Computed values

r2SCAN meta-GGA predicts that an O atom (bonded to 2 Ga and 1 Zn; 3.10 Å from the defect) at an O vacancy holding one H (charge +1; as H on metal; the missing O was bonded to 2 Ga and 1 Zn; nearest metals Ga at 2.0 Å, Ga at 2.0 Å, Zn at 2.9 Å, Ga at 3.2 Å and Ga at 3.3 Å) in amorphous In-Ga-Zn oxide (In:Ga:Zn = 1:3:2) (remark: such values missed their lab check; a learned potential made the glass) has a nuclear quadrupole coupling constant C_Q of ¹⁷O of 5.36 MHz and a quadrupolar asymmetry parameter η$_{Q}$ of 0.63.